DFT results

DD-PBE0 on HSE06 geometries predicts that a Te substitutional (Te_Si) in diamond cubic silicon (charge +1, spin 1/2, about Td symmetry, nucleus: Si with 3 Si at 2.34 Å and 1 Te at 2.65 Å, with the most spin, mean of 4 alike) (remark: probably depends on the cell's size; sensitive to the k-mesh; the isotropic part lacks core polarization) has a Si-29 contact hyperfine constant of -8.24 MHz and an axial spin-dipolar term b of the ²⁹Si A-tensor (A∥ = a_iso + 2b) of -9.12 MHz.
PBEsol on HSE06 geometries gives Mg on Si's site next to a vacancy of C in 4H-SiC (P63mc) (4H polytype, charge -1, spin 1/2, on the hexagonal site of C and the quasi-cubic site of Si, about Cs symmetry, nucleus: Si with 4 C at 1.88 to 1.89 Å, 3.01 Å from the atom with the most spin) (remark: the isotropic part lacks core polarization) a Si-29 contact hyperfine constant of -26.4 MHz and an axial spin-dipolar term b of the ²⁹Si A-tensor (A∥ = a_iso + 2b) of -2.31 MHz.